Calculated properties

[OFR2] Sn2PtSe5S (Cm) (remark: doubtful: it includes the strain energy of another functional's geometry): enthalpy of mixing ΔH_mix from the P-31m end members Sn2PtSe6 and Sn2PtS6 = 2.619 meV/atom
[HSE] monoclinic PtS5SeSn2 (Cm) (remark: doubtful: it includes the strain energy of another functional's geometry): enthalpy of mixing ΔH_mix from the P-31m end members Sn2PtSe6 and Sn2PtS6 = 2.675 meV/atom